Calculated properties

Compound & Symmetry & Method & Result & measured \\
\hline
Cs$_3$Li$_2$GeAsP$_2$ & Cm, no. 8 & rev-vdW-DF2 & volumetric mass density 4.13 g/cc & - \\
Au3Ti6N4 & P3m1 & r2SCAN meta-GGA & volumetric mass density 9.53 g/cc; signed distance to the hull of all other phases (positive above) 105 meV per atom; cohesion energy 5.72 eV per atom; density of states at the Fermi energy 0.53 per eV per atom & - \\
K4LiIrSn9 & I4mm & DFT (PBEsol) & volumetric mass density 4.57 g/cc; signed distance to the hull of all other phases (positive above) 62 meV per atom & - \\
NaPb14GdS16 & Fmm2 & r²SCAN+rVV10 & volumetric mass density 7.21 g/cc; signed distance to the hull of all other phases (positive above) 12 meV per atom; cohesion energy 3.89 eV per atom & - \\
YPd$_6$Sn & Fm-3m, no. 225 & r2SCAN meta-GGA & volumetric mass density 10.62 g/cc; signed distance to the hull of all other phases (positive above) 12 meV per atom; cohesion energy 4.68 eV per atom; density of states at the Fermi energy 0.20 per eV per atom & - \\
gamma-phosphorus(V) nitride & - & r2SCAN meta-GGA & volumetric mass density 3.61 g/cc; signed distance to the hull of all other phases (positive above) 88 meV per atom; cohesion energy 4.60 eV per atom & density = 3.65 g/cm³ (γ) \\
Sc$_4$RuRhPb$_2$ & P4/mmm, no. 123 & r2SCAN meta-GGA & volumetric mass density 8.09 g/cc; signed distance to the hull of all other phases (positive above) 45 meV per atom; cohesion energy 4.83 eV per atom; density of states at the Fermi energy 0.50 per eV per atom & - \\
Al4SnO8 & C2/m & r2SCAN meta-GGA & volumetric mass density 4.33 g/cc; signed distance to the hull of all other phases (positive above) 148 meV per atom; cohesion energy 5.93 eV per atom & - \\
HgTe (mercury(II) telluride) & Pmmn, no. 59 & r²SCAN+rVV10 & volumetric mass density 8.04 g/cc; signed distance to the hull of all other phases (positive above) 23 meV per atom; cohesion energy 1.76 eV per atom & HgTe (F-43m): density = 8.17 g/cm³, cohesive energy = 71.7 kcal/mol \\
LaPrSn$_6$ & Amm2, no. 38 & r2SCAN meta-GGA & volumetric mass density 7.07 g/cc; signed distance to the hull of all other phases (positive above) -5 meV per atom; density of states at the Fermi energy 0.36 per eV per atom & - \\
Ba$_3$BiO$_5$ & Cm, no. 8 & r²SCAN+rVV10 & volumetric mass density 6.90 g/cc; signed distance to the hull of all other phases (positive above) 20 meV per atom; cohesion energy 5.01 eV per atom & - \\
Bi8W7Se12S14 & P3 & r²SCAN+rVV10 & volumetric mass density 7.14 g/cc; signed distance to the hull of all other phases (positive above) 16 meV per atom; cohesion energy 4.42 eV per atom & - \\
Y$_2$FeSbO$_7$ & Imma, no. 74 & r²SCAN+U & volumetric mass density 5.79 g/cc; signed distance to the hull of all other phases (positive above) -2 meV per atom & Y2FeSbO7 (pyrochlore, Fd-3m): density = 5.811 g/cm³ (powder, calculated from X-ray cell) \\
Hf$_5$Pb$_2$H$_4$ & I4/mmm, no. 139 & r2SCAN meta-GGA & volumetric mass density 11.96 g/cc; cohesion energy 4.56 eV per atom; density of states at the Fermi energy 0.326 per eV per atom & - \\
Rb$_2$CdSnS$_4$ & C2/c, no. 15 & r2SCAN meta-GGA & volumetric mass density 3.63 g/cc; signed distance to the hull of all other phases (positive above) -8 meV per atom; cohesion energy 3.25 eV per atom & - \\
Hf$_{23}$Ti$_8$MoO$_{64}$ & Cm, no. 8 & r2SCAN meta-GGA & volumetric mass density 8.91 g/cc; signed distance to the hull of all other phases (positive above) 44 meV per atom; cohesion energy 7.45 eV per atom & - \\
Rb2CuZnAlTe4 & I222 & r²SCAN+rVV10 & volumetric mass density 4.95 g/cc; cohesion energy 3.14 eV per atom & - \\
beta-trigermanium tetranitride & P6$_3$/m, no. 176 & r2SCAN meta-GGA & volumetric mass density 5.24 g/cc; cohesion energy 4.52 eV per atom & Ge3N4 (rhombohedral, R-3): density = 5.25 g/cm³ (pycnometry) \\
NaY$_3$N$_3$ & P4/mmm, no. 123 & r2SCAN meta-GGA & volumetric mass density 4.61 g/cc; cohesion energy 5.46 eV per atom; density of states at the Fermi energy 0.124 per eV per atom & - \\
SrCaZr$_{10}$Bi$_2$N$_5$ & Cmcm, no. 63 & r2SCAN meta-GGA & volumetric mass density 6.64 g/cc; signed distance to the hull of all other phases (positive above) 42 meV per atom; cohesion energy 5.97 eV per atom; density of states at the Fermi energy 0.50 per eV per atom & - \\
Ta$_3$Os & P4/nmm, no. 129 & r2SCAN meta-GGA & volumetric mass density 18.01 g/cc; signed distance to the hull of all other phases (positive above) 69 meV per atom; cohesion energy 8.30 eV per atom; density of states at the Fermi energy 0.40 per eV per atom & - \\
CdTi4(AsO4)6 & R-3 & r2SCAN meta-GGA & volumetric mass density 3.91 g/cc; signed distance to the hull of all other phases (positive above) 0 meV per atom; cohesion energy 5.02 eV per atom & - \\
RaTaO$_3$ & Pm-3m, no. 221 & r2SCAN meta-GGA & volumetric mass density 10.68 g/cc; signed distance to the hull of all other phases (positive above) 59 meV per atom; cohesion energy 6.62 eV per atom; density of states at the Fermi energy 0.24 per eV per atom & - \\
ScGa$_3$O$_6$ & Pna2$_1$, no. 33 & r2SCAN meta-GGA & volumetric mass density 5.41 g/cc; cohesion energy 5.47 eV per atom & - \\
LiCa$_2$LaSeS$_3$ & Pnma, no. 62 & r2SCAN meta-GGA & volumetric mass density 3.43 g/cc; signed distance to the hull of all other phases (positive above) 42 meV per atom; cohesion energy 4.86 eV per atom & - \\
Ba$_2$Hg$_5$In & Pmmn, no. 59 & r2SCAN meta-GGA & volumetric mass density 9.49 g/cc; signed distance to the hull of all other phases (positive above) 18 meV per atom; cohesion energy 1.59 eV per atom; density of states at the Fermi energy 0.55 per eV per atom & - \\
Mg$_{13}$GaTe$_7$Se$_7$ & R3, no. 146 & HSEsol & volumetric mass density 3.70 g/cc & - \\
Ti13Se8S18 & P-3 & r²SCAN+rVV10 & volumetric mass density 3.86 g/cc; signed distance to the hull of all other phases (positive above) 3 meV per atom; cohesion energy 5.06 eV per atom; density of states at the Fermi energy 0.04 per eV per atom & - \\
Rb$_2$Ir$_2$PtGe$_3$ & Pmmn, no. 59 & r2SCAN meta-GGA & volumetric mass density 7.63 g/cc; signed distance to the hull of all other phases (positive above) 66 meV per atom; cohesion energy 4.48 eV per atom; density of states at the Fermi energy 0.16 per eV per atom & - \\
RaSiO$_3$ & C2/c, no. 15 & r2SCAN meta-GGA & volumetric mass density 5.48 g/cc; signed distance to the hull of all other phases (positive above) -11 meV per atom; cohesion energy 6.10 eV per atom & - \\
PuB$_6$O$_{12}$ & R-3, no. 148 & r²SCAN+rVV10 & volumetric mass density 4.03 g/cc; signed distance to the hull of all other phases (positive above) 131 meV per atom; cohesion energy 6.47 eV per atom & - \\
InGaF4 & Pnma & r2SCAN meta-GGA & volumetric mass density 4.33 g/cc; signed distance to the hull of all other phases (positive above) 142 meV per atom; cohesion energy 3.85 eV per atom & - \\